Within r2SCAN + T-matrix and Boltzmann transport, Cr_Al in wurtzite AlN (space group P63mc, No. 186) (defect conc. 1E20/cm3, q = +1, 2 unpaired e⁻, directional avg., excl. free-carrier scattering) (remark: this method missed its lab check on dopants that give free carriers; the defect's scattering is probably a little low; leaves out scattering by the defect's spin or reorientation) is found to have a κph at room temperature for a 20 nm phonon-boundary scattering length of 30.9 W/m-K, a κph at room temperature for a 100 nm phonon-boundary scattering length of 69.2 W/m-K and a κph at room temperature for a 1000 nm phonon-boundary scattering length of 129 W/m-K.
The reaction S (adatom) + Si (top layer) → S (top layer) + Si (adatom) (an adatom's exchange into the top layer) on clean Si(001)-2×1 (2.36 nm² cell) was studied in rev-vdW-DF2//r2SCAN+rVV10 (remark: not checked against measurements; a bare dimer is flat rather than buckled in some state), where its reaction energy, E(products) − E(reactants) equals 0.90 eV and its E_rxn to the product, at the best site located equals 0.54 eV.